DFT results

| crystal | symmetry | method | result |
|---|---|---|---|
| Zr2ZnIn | P4/mmm | r2SCAN meta-GGA | volume-normalised absorption cross-section of a small spherical particle in water over 400–700 nm 15 μm²/μm³; volume-normalised absorption cross-section of a small spherical particle in water over 700–1350 nm 6.4 μm²/μm³ |
| C₁₁H₁₁CdNO₅ | No. 2 | r²SCAN+rVV10 | atomic volume 10.1 Å³ per atom |
| ICl₂ | No. 1 | r²SCAN+rVV10 | average Bader volume per I atom 34.7 Å³; average Bader volume per Cl atom 30.6 Å³ |
| C3H14F5N | P-1 | r²SCAN+rVV10 | electric field gradient V_zz at N -2.18 ×10²¹ V/m²; EFG asymmetry (N) 0.12; magnitude of e²qQ/h at the N site 1.08 MHz; N NQR frequency ν_NQR (highest line) 0.839 MHz |
| CaNi3Al2 | P6/mmm | r2SCAN meta-GGA | wavelength of the dip in reflectivity 410 nm; dip reflectance 35 % |
| YRhGa₃ | No. 221 | r2SCAN meta-GGA | interband ε_2 at 3 eV 17; interband ε_2 at 5 eV 11 |
| Ba₃Au₂In | No. 123 | r2SCAN meta-GGA | average Bader volume per Ba atom 28.6 Å³; average Bader volume per Au atom 36.8 Å³; average Bader volume per In atom 44.1 Å³ |
| CaO₂ (calcium peroxide) | No. 71 | r2SCAN meta-GGA | mean Bader charge on calcium atoms 1.61 e; mean Bader charge on oxygen atoms -0.80 e |
| MnFe3Al | P21/c | r2SCAN meta-GGA | average Bader volume per Mn atom 13.0 Å³; average Bader volume per Fe atom 13.4 Å³; average Bader volume per Al atom 9.8 Å³ |
| PtAu₄ | No. 65 | r2SCAN meta-GGA | unscreened Drude plasma frequency ħω_p 6.85 eV; minimum principal-axis bare plasma energy ħω_p,min 6.43 eV; negative of the ratio of the real to the imaginary part of the permittivity at 633 nm 0.53; total solar absorptance of an opaque surface 32 %; visible transmittance T_vis at a film thickness of 10 nm 31 %; bandwidth of hyperbolic dispersion 0.00 eV |
| Mg₆Pd₂Au | No. 164 | r2SCAN meta-GGA | unscreened Drude plasma frequency ħω_p 6.87 eV; minimum principal-axis bare plasma energy ħω_p,min 6.18 eV; first (lowest) plasmon energy 11.88 eV; negative of the ratio of the real to the imaginary part of the permittivity at 633 nm 1.3; total solar absorptance of an opaque surface 23 %; visible transmittance T_vis at a film thickness of 10 nm 31 % |
| CaCu₃Al₂ | No. 65 | r2SCAN meta-GGA | real part of the dielectric function at 633 nm -6.1; imaginary part of the dielectric function at 633 nm 8.9 |